Computed values

With r2SCAN, we obtain for orthorhombic thallium gallium oxide (TlGaO2) (space group Ima2, No. 46) a density of 8.09 g/cm³, a decomposition energy (negative if stable) of -17 meV/atom and a cohesion energy of 4.22 eV atom⁻¹.
Calculations on triclinic Th-Pa-Pt compound Th2PaPt4 (space group P-1, No. 2) with r2SCAN, from the Fermi surface yield a mean intraband plasma frequency of 2.27 eV.
With PBEsol, we obtain for cubic Mg-Pd-In compound MgPd2In (space group Fm-3m, No. 225) a density of 8.95 g/cm³ and a total DOS at the Fermi energy of 0.37 per eV per atom.
With r2SCAN, we obtain for monoclinic K2Be(CO3)2 (space group C2, No. 5) (remark: without LO-TO splitting) a maximum zone-center phonon frequency (no LO-TO splitting) of 1587 cm-1.
With PBEsol, harmonic, we obtain for Hf2TaGe2 (space group P4/mbm) (element: Ge) a 1D u_rms (Ge, 298 K, PBEsol) of 0.060 Å.
Calculations on monoclinic potassium cobalt titanium oxide (KCoTiO4) (space group P21/m, No. 11) with HSE06 yield a computed direct gap Eg^dir of 3.82 eV.
Calculations on tetragonal magnesium zirconium nitride (MgZrN2) (space group I41/amd, No. 141) with r2SCAN yield a V/N of 11 Å^3/atom.
Calculations on LiRu2As (space group Fm-3m) with r2SCAN yield a V/N of 13 Å^3/atom.
With r2SCAN+rVV10, we obtain for Ca3AlSb3 (space group Pnma) a V/N of 29 Å^3/atom.
Calculations on rhombohedral Tb5O4I3Cl4 (space group R-3, No. 148) with r2SCAN+rVV10 yield a ΔEf of -3.0 eV atom⁻¹.
Calculations on Li3HS (space group P4/mbm) with r2SCAN+rVV10 yield a net magnetization of 0.0 μB per atom.
Calculations on rhombohedral strontium lead oxide (SrPb3O6) (space group R3, No. 146) with HSE06 yield a computed direct gap Eg^dir of 1.89 eV and a computed electronic band gap Eg with SOC included of 0.97 eV.